DFT results

* rhombohedral K₂HgS₂O₈ (space group R-3m): r2SCAN shifted to the HSE06 gap long-wavelength limit of the optical refractive index n∞ 1.72, optical dielectric constant 2.95, real refractive index (589 nm) 1.74, optical birefringence (λ → ∞) 0.003, optical birefringence at 589 nm 0.000, Abbe coefficient 39
* monoclinic Ca₂Mg₅Si₈O₂₄H₂ (space group C2/m): r2SCAN shifted to the HSE06 gap long-wavelength limit of the optical refractive index n∞ 1.60, optical dielectric constant 2.56, real refractive index (589 nm) 1.61, optical birefringence (λ → ∞) 0.016, optical birefringence at 589 nm 0.017, Abbe coefficient 80 [experimental value: refractive index 1.62 (tremolite, at 589 nm, single value for birefringent crystal), size of the birefringence 0.026 (tremolite, at 589 nm)]